Computed values

Formula; Method; Remark; Result
NH2(a) + O(a) → NH(a) + OH(a) on an ε-TaN(10-11) slab terminated by N atoms; harmonic transition-state theory on rev-vdW-DF2; "this method missed its lab check on barriers; the barrier may be too low, as DFT didn't follow the whole path; a much lower path may exist"; "log10(kf/s⁻¹) at 200 °C, per site at unit coverages -0.8; log10(kf/s⁻¹) at 300 °C, per site at unit coverages 1.6; log10(kf/s⁻¹) at 400 °C, per site at unit coverages 3.3; log10 of the reverse rate coefficient in s⁻¹ per surface site at 300 °C, for unit coverages of the reacting species 5.1"
dissociation of adsorbed SiCl2I into adsorbed SiClI and Cl on Mo/Si-terminated tetragonal MoSi2(110); harmonic transition-state theory on optB88-vdW//rev-vdW-DF2; the same calculation in rev-vdW-DF2 missed its lab check on barriers; "base-10 logarithm of the forward reaction rate constant in s⁻¹ at 200 °C 12.0; base-10 logarithm of the forward reaction rate constant in s⁻¹ at 300 °C 12.1; base-10 logarithm of the forward reaction rate constant in s⁻¹ at 400 °C 12.2; log10 of the reverse rate coefficient in s⁻¹ per surface site at 300 °C, for unit coverages of the reacting species 11.8"
the reaction CNH2* → NH2* + C* on Mo(110); harmonic transition-state theory on optB88-vdW//rev-vdW-DF2; the same calculation in rev-vdW-DF2 missed its lab check on barriers; "base-10 logarithm of the forward reaction rate constant in s⁻¹ at 200 °C 3.2; base-10 logarithm of the forward reaction rate constant in s⁻¹ at 300 °C 5.0; base-10 logarithm of the forward reaction rate constant in s⁻¹ at 400 °C 6.3; log10 of the reverse rate coefficient in s⁻¹ per surface site at 300 °C, for unit coverages of the reacting species -2.6"
reaction (CH3)2NNH2* + O* → CH3N(CH2)NH2* + OH* on the Ru(0001) surface; harmonic transition-state theory on optB88-vdW//rev-vdW-DF2; the same calculation in rev-vdW-DF2 missed its lab check on barriers; "log10(kf/s⁻¹) at 200 °C, per site at unit coverages -1.8; log10(kf/s⁻¹) at 300 °C, per site at unit coverages 0.7; log10(kf/s⁻¹) at 400 °C, per site at unit coverages 2.4; log10 of the reverse rate coefficient in s⁻¹ per surface site at 300 °C, for unit coverages of the reacting species 3.1"